First-principles data

We ran LAK on r²SCAN geometries on an In atom (bonded to 5 O at 2.04 to 2.36 Å) in amorphous phase of In-Ga-Zn-O with 5:1:3 cation stoichiometry (no defects, quench #6) (remark: such values missed their lab check, which had only other elements; a learned potential made the glass) and found that its C_Q(¹¹⁵In) is -171 MHz.

When an In atom (with a share of the trapped electrons; neighbours O at 2.15, 2.20, 2.24, 2.27 and 2.44 Å; nearest metal In at 2.93 Å; 1.95 Å from the defect) at an O vacancy (charge 0; the missing O was bonded to 3 In and 1 Zn; nearest metals In at 2.0 Å, In at 2.1 Å, Zn at 2.5 Å, In at 2.7 Å and Zn at 2.9 Å) in amorphous phase of In-Ga-Zn-O with 3:1:1 cation stoichiometry is calculated with r²SCAN (remark: such values missed their lab check, which had only other elements; a learned potential made the glass; it may ionize in a larger cell), the C_Q(¹¹⁵In) is -107 MHz and the η_Q is 0.83.

When an In atom (bonded to 6 O; 3.84 Å from the defect) at an O vacancy with one H 3.1 Å away (charge -1; as H on metal; the missing O was bonded to 4 In; the metals nearest to the vacant site are In at 1.7 Å, In at 1.9 Å, In at 2.2 Å, In at 3.1 Å and In at 3.7 Å) in amorphous In-Ga-Zn oxide (In:Ga:Zn = 10:1:1) is calculated with HSE06 on r²SCAN geometries (remark: such values missed their lab check, which had only other elements; a learned potential made the glass; it may ionize in a larger cell; metals trap two of the electrons, and in HSE06 such forms are almost never as stable as charge +1), the C_Q(¹¹⁵In) is -145 MHz.

We ran r²SCAN on an In atom (bonded to 5 O; to 6 O without the defect; 3.65 Å from the defect) at an O vacancy with one H 2.2 Å away (charge -1; as H on metal; the missing O was bonded to 1 In, 1 Ga and 2 Zn; the metals nearest to the vacant site are Ga at 1.7 Å, Zn at 1.8 Å, Zn at 2.3 Å, In at 2.4 Å and Zn at 2.9 Å) in amorphous InGaZnO4 cooled from the melt at 3 K/ps (remark: such values missed their lab check, which had only other elements; a learned potential made the glass; metals trap two of the electrons, and in HSE06 such forms are almost never as stable as charge +1) and found that its C_Q(¹¹⁵In) is -270 MHz and its η_Q is 0.39.

When an In atom (with a share of the trapped electrons; neighbours O at 2.05, 2.19 and 2.34 Å; nearest metal In at 2.97 Å; 2.4 Å from the defect) at interstitial H (charge -1; as a hydroxyl; nearest metals Zn at 2.2 Å, In at 2.4 Å, In at 2.5 Å, In at 2.7 Å and In at 3.1 Å) in a-In-Zn-O (cation ratio In:Zn = 5:1) is calculated with r²SCAN (remark: such values missed their lab check, which had only other elements; a learned potential made the glass; the structure isn't a minimum in HSE06; it may ionize in a larger cell; metals trap two of the electrons, and in HSE06 such forms are almost never as stable as charge +1; includes a lasting rearrangement of the glass), the C_Q(¹¹⁵In) is -402 MHz and the η_Q is 0.49.

We ran LAK on r²SCAN geometries on an In atom (bonded to 5 O and 1 H; to 5 O without the defect; 2.15 Å from the defect) at an O vacancy holding one H (charge -1; as H on metal; the missing O was bonded to 1 In and 2 Ga; nearest metals Ga at 1.8 Å, In at 2.4 Å, Ga at 2.8 Å, In at 3.4 Å and Ga at 3.5 Å) in amorphous In-Ga-Zn oxide (In:Ga:Zn = 3:2:1) (remark: such values missed their lab check, which had only other elements; a learned potential made the glass; it may ionize in a larger cell; metals trap two of the electrons, and in HSE06 such forms are almost never as stable as charge +1) and found that its C_Q(¹¹⁵In) is 228 MHz.

When an In atom (bonded to 6 O at 2.12 to 2.28 Å) in amorphous In-Zn oxide (In:Zn = 2:1) (defect-free, quenched sample 4) is calculated with LAK on r²SCAN geometries (remark: such values missed their lab check, which had only other elements; a learned potential made the glass), the C_Q(¹¹⁵In) is 131 MHz.

When an In atom (bonded to 6 O; 2.95 Å from the defect) at interstitial H (charge -1; as H on metal; nearest metals Ga at 1.6 Å, In at 2.1 Å, Ga at 2.8 Å, Ga at 2.8 Å and Ga at 2.8 Å) in amorphous In-Ga oxide (In:Ga = 1:2) is calculated with HSE06 on r²SCAN geometries (remark: such values missed their lab check, which had only other elements; a learned potential made the glass; usually not the lowest form at this charge), the C_Q(¹¹⁵In) is -298 MHz.

When an In atom (bonded to 6 O; to 5 O without the defect; 2.94 Å from the defect) at interstitial H (charge -1; as a hydroxyl; nearest metals Zn at 2.5 Å, Ga at 2.7 Å, Zn at 2.7 Å, In at 2.9 Å and In at 2.9 Å) in amorphous phase of In-Ga-Zn-O with 2:1:3 cation stoichiometry is calculated with LAK on r²SCAN geometries (remark: such values missed their lab check, which had only other elements; a learned potential made the glass; it may ionize in a larger cell; metals trap two of the electrons, and in HSE06 such forms are almost never as stable as charge +1; includes a lasting rearrangement of the glass; the sign means little, as η is near 1), the C_Q(¹¹⁵In) is -93 MHz.

We ran LAK on r²SCAN geometries on an In atom (with a share of the trapped electrons; neighbours O at 2.05, 2.20, 2.28 and 2.52 Å; nearest metal In at 2.97 Å; 1.61 Å from the defect) at an O vacancy with one H 4.1 Å away (charge -1; as H on metal; the missing O was bonded to 1 In and 2 Ga; the metals nearest to the vacant site are In at 1.6 Å, In at 1.6 Å, In at 2.9 Å, In at 3.2 Å and Ga at 3.5 Å) in a-In-Ga-O (cation ratio In:Ga = 2:1) (remark: such values missed their lab check, which had only other elements; a learned potential made the glass; metals trap two of the electrons, and in HSE06 such forms are almost never as stable as charge +1) and found that its C_Q(¹¹⁵In) is -426 MHz and its η_Q is 0.47.

When an In atom (bonded to 6 O; 3.48 Å from the defect) at an O vacancy holding one H (charge +1; as H on metal; the missing O was bonded to 4 Zn; nearest metals Zn at 1.9 Å, Zn at 1.9 Å, Zn at 2.4 Å, Zn at 3.1 Å and Zn at 3.2 Å) in a-In-Zn-O (cation ratio In:Zn = 1:2) is calculated with r²SCAN (remark: such values missed their lab check, which had only other elements; a learned potential made the glass; the sign means little, as η is near 1), the C_Q(¹¹⁵In) is -191 MHz and the η_Q is 0.90.

We ran r²SCAN on an In atom (bonded to 6 O; to 7 O without the defect; 2.74 Å from the defect) at an O vacancy holding one H (charge +1; as H on metal; the missing O was bonded to 4 In; nearest metals In at 2.2 Å, In at 2.4 Å, In at 2.6 Å, In at 2.7 Å and Ga at 2.9 Å) in a-In-Ga-O (cation ratio In:Ga = 3:1) (remark: such values missed their lab check, which had only other elements; a learned potential made the glass) and found that its C_Q(¹¹⁵In) is 166 MHz and its η_Q is 0.40.

We ran LAK on r²SCAN geometries on an In atom (bonded to 5 O at 2.03 to 2.53 Å) in amorphous phase of In-Ga-Zn-O with 4:1:1 cation stoichiometry (no defects, quench #7) (remark: such values missed their lab check, which had only other elements; a learned potential made the glass) and found that its C_Q(¹¹⁵In) is 247 MHz.

We ran r²SCAN on an In atom (bonded to 6 O; 3.96 Å from the defect) at interstitial H (charge +1; as a hydroxyl; nearest metals In at 2.6 Å, In at 2.6 Å, In at 2.8 Å, Zn at 2.9 Å and Zn at 3.1 Å) in amorphous In-Zn oxide (In:Zn = 1:1) (remark: such values missed their lab check, which had only other elements; a learned potential made the glass) and found that its C_Q(¹¹⁵In) is -197 MHz and its η_Q is 0.53.

When an In atom (bonded to 5 O; 2.83 Å from the defect) at interstitial H (charge -1; as a hydroxyl; nearest metals In at 2.5 Å, In at 2.6 Å, In at 2.8 Å, In at 2.9 Å and In at 3.0 Å) in a-In2O3 is calculated with LAK on r²SCAN geometries (remark: such values missed their lab check, which had only other elements; a learned potential made the glass; it may ionize in a larger cell; metals trap two of the electrons, and in HSE06 such forms are almost never as stable as charge +1; includes a lasting rearrangement of the glass), the C_Q(¹¹⁵In) is -264 MHz.

When an In atom (bonded to 6 O at 2.04 to 2.63 Å) in amorphous In-Ga-Zn oxide (In:Ga:Zn = 2:3:1) (defect-free, quenched sample 4) is calculated with r²SCAN with semicore states (remark: such values missed their lab check, which had only other elements; a learned potential made the glass), the C_Q(¹¹⁵In) is -237 MHz.

We ran HSE06 on r²SCAN geometries on an In atom (bonded to 5 O; 4.00 Å from the defect) at an O vacancy (charge +2; the missing O was bonded to 1 In, 1 Ga and 1 Zn; nearest metals In at 2.3 Å, Zn at 2.7 Å, Zn at 2.7 Å, Ga at 3.2 Å and Ga at 3.4 Å) in amorphous phase of In-Ga-Zn-O with 4:2:3 cation stoichiometry (remark: such values missed their lab check, which had only other elements; a learned potential made the glass; includes a lasting rearrangement of the glass) and found that its C_Q(¹¹⁵In) is 209 MHz.

We ran HSE06 on r²SCAN geometries on an In atom (bonded to 5 O; to 6 O without the defect; 2.45 Å from the defect) at an O vacancy holding one H (charge -1; as H on metal; the missing O was bonded to 3 In and 1 Zn; nearest metals In at 2.1 Å, Zn at 2.3 Å, In at 2.4 Å, In at 2.4 Å and In at 3.1 Å) in amorphous phase of In-Ga-Zn-O with 1:3:6 cation stoichiometry (remark: such values missed their lab check, which had only other elements; a learned potential made the glass; it may ionize in a larger cell; metals trap two of the electrons, and in HSE06 such forms are almost never as stable as charge +1) and found that its C_Q(¹¹⁵In) is -182 MHz.

We ran LAK on r²SCAN geometries on an In atom (bonded to 6 O; 3.90 Å from the defect) at an O vacancy holding one H (charge -1; as H on metal; the missing O was bonded to 1 In and 2 Zn; nearest metals Zn at 1.9 Å, Zn at 2.0 Å, In at 2.4 Å, In at 2.7 Å and Zn at 2.8 Å) in amorphous phase of In-Ga-Zn-O with 5:1:6 cation stoichiometry (remark: such values missed their lab check, which had only other elements; a learned potential made the glass; metals trap two of the electrons, and in HSE06 such forms are almost never as stable as charge +1) and found that its C_Q(¹¹⁵In) is 64 MHz.

When an In atom (with a share of the trapped electrons; neighbours O at 2.10, 2.18, 2.29, 2.35 and 2.39 Å; nearest metal In at 2.79 Å; 2.73 Å from the defect) at interstitial H (charge -1; as a hydroxyl; nearest metals Ga at 2.3 Å, Ga at 2.6 Å, In at 2.6 Å, Ga at 2.7 Å and In at 2.7 Å) in a-In-Ga-O (cation ratio In:Ga = 1:1) is calculated with r²SCAN (remark: such values missed their lab check, which had only other elements; a learned potential made the glass; metals trap two of the electrons, and in HSE06 such forms are almost never as stable as charge +1; includes a lasting rearrangement of the glass), the C_Q(¹¹⁵In) is -342 MHz and the η_Q is 0.43.